DFT results

indium gallium zinc oxide in P2/m, No. 10, Ga-site Mn (Mn_Ga), Ga and Zn ordered in rows, charge 0, spin 2, about Cs symmetry, nucleus: In with 6 O at 2.14 to 2.25 Å, 3.63 Å from the atom with the most spin, mean of 2 alike; DD-PBE0 on HSE06 geometries; net spin within the atom's Voronoi cell 0.003 electrons
disilicon dinitride oxide in Cmc2_1, No. 36, Si-site Ti (Ti_Si), charge -1, spin 1/2, about C1 symmetry, nucleus: Si with 1 O at 1.64 Å and 3 N at 1.67 to 1.74 Å, 3.09 Å from the atom with the most spin; DD-PBE0 on HSE06 geometries; net spin within the atom's Voronoi cell 0.008 electrons
monoclinic hafnium(IV) oxide, In–vacancy defect pair (In_Hf–V_O), charge 0, spin 1/2, on the O site with 3 Hf at a mean 2.08 Å, about C1 symmetry, nucleus: Hf with 6 O at 1.99 to 2.22 Å, 3.26 Å from the atom with the most spin; PBEsol on HSE06 geometries (remark: this charge is never the stable one); net spin within the atom's Voronoi cell 0.099 electrons
diamond cubic elemental silicon, C–C defect pair (C_i–C_i), charge -1, spin 1/2, about Cs symmetry, nucleus: Si with 1 C at 1.79 Å and 3 Si at 2.33 to 2.38 Å, 1.79 Å from the atom with the most spin; PBEsol on HSE06 geometries; net spin within the atom's Voronoi cell 0.022 electrons
β-trisilicon tetranitride, B–C defect pair (B_Si–C_Si), charge 0, spin 1/2, about C1 symmetry, nucleus: Si with 4 N at 1.72 to 1.73 Å, 1.72 Å from the atom with the most spin, the higher in isotropic coupling's size of 2 such; r2SCAN on HSE06 geometries; net spin within the atom's Voronoi cell 0.004 electrons
wurtzite AlN in P63mc, vacancy of Al next to interstitial H, charge +1, spin 3/2, about Cs symmetry, nucleus: Al with 4 N at 1.87 to 1.88 Å, 1.88 Å from the atom with the most spin, mean of 2 alike, the lower in isotropic coupling's size of 2 such; PBEsol on HSE06 geometries (remark: a state with opposed spins is lower; the ground state is unsure); net spin within the atom's Voronoi cell 0.002 electrons
cubic diamond (carbon), substitutional Ti dopant (Ti_C), charge -1, spin 1/2, about D2d symmetry, nucleus: C with 4 C at 1.49 to 1.56 Å, 2.57 Å from the atom with the most spin, mean of 8 alike; r2SCAN on HSE06 geometries; net spin within the atom's Voronoi cell 0.014 electrons
hexagonal lanthanum sesquioxide, O-site F (F_O), charge 0, spin 1/2, on the O site with 6 La at a mean 2.73 Å, about C3v symmetry, nucleus: La with 7 O at 2.33 to 2.75 Å, 3.86 Å from the atom with the most spin, mean of 3 alike; PBEsol on HSE06 geometries (remark: this charge is never the stable one; the defect's images may have set the spin's place); net spin within the atom's Voronoi cell 0.009 electrons
4H-carborundum, Si vacancy (V_Si), 4H polytype, charge -1, spin 3/2, on the hexagonal site of Si, about C3v symmetry, nucleus: Si with 4 C at 1.83 to 1.91 Å, 1.83 Å from the atom with the most spin, mean of 9 alike; PBEsol on HSE06 geometries; net spin within the atom's Voronoi cell 0.014 electrons
α-Al2O3 in R-3c, C on O's site next to N on O's site, charge +1, spin 1, about C1 symmetry, nucleus: Al with 4 O at 1.75 to 2.18 Å, 1 N at 1.90 Å and 1 C at 2.02 Å, 2.02 Å from the atom with the most spin; r2SCAN on HSE06 geometries (remark: the ground state is unsure); net spin within the atom's Voronoi cell 0.059 electrons
alpha-quartz silicon(IV) oxide in P3_221, No. 154, C–O defect pair (C_Si–O_i), charge -1, spin 1/2, about C1 symmetry, nucleus: Si with 4 O at 1.58 to 1.63 Å, 3.59 Å from the atom with the most spin; HSE06 (remark: this charge is never the stable one); net spin within the atom's Voronoi cell 0.001 electrons; integrated d spin density inside the atomic PAW sphere 0.001 electrons
zinc-blende GaP in F-43m, interstitial Ga, charge +2, spin 1/2, about Td symmetry, nucleus: Ga with 4 P at 2.34 to 2.45 Å, 4.86 Å from the atom with the most spin, mean of 4 alike; r2SCAN on HSE06 geometries; net spin within the atom's Voronoi cell 0.054 electrons
bixbyite In2O3 in Ia-3, F on O's site next to N on O's site, charge +1, spin 1/2, about C1 symmetry, nucleus: In with 5 O at 2.09 to 2.21 Å and 1 N at 2.54 Å, 2.54 Å from the atom with the most spin; DD-PBE0 on HSE06 geometries; net spin within the atom's Voronoi cell 0.015 electrons
diamond-cubic Ge in Fd-3m, vacancy of Ge next to interstitial O, at the measured lattice, charge -1, spin 1/2, about Cs symmetry, nucleus: Ge with 4 Ge at 2.47 to 2.55 Å, 2.55 Å from the atom with the most spin; PBEsol on HSE06 geometries (remark: probably depends on the cell's size; sensitive to the k-mesh); net spin within the atom's Voronoi cell 0.035 electrons
hafnium zirconate in Pc, No. 7, O-site C (C_O), polar orthorhombic phase, Hf and Zr in alternate (001) planes, charge +1, spin 1/2, on the O site with 2 Hf and 2 Zr at a mean 2.19 Å, about C1 symmetry, nucleus: Hf with 6 O at 2.02 to 2.36 Å and 1 C at 2.53 Å, 2.53 Å from the atom with the most spin; r2SCAN on HSE06 geometries (remark: this charge is never the stable one); net spin within the atom's Voronoi cell 0.038 electrons
zinc-blende SiGe, P–vacancy defect pair (P_Ge–V_Si), an ordered alloy, charge -2, spin 1/2, about Cs symmetry, nucleus: P with 3 Si at 2.30 Å, part of the defect, 3.66 Å from the atom with the most spin; r2SCAN on HSE06 geometries; net spin within the atom's Voronoi cell 0.006 electrons
rutile (titanium(IV) oxide), H interstitial (H_i), charge 0, spin 1/2, about C1 symmetry, nucleus: Ti with 6 O at 1.91 to 2.00 Å, 3.5 Å from the atom with the most spin; DD-PBE0 on HSE06 geometries; net spin within the atom's Voronoi cell 0.028 electrons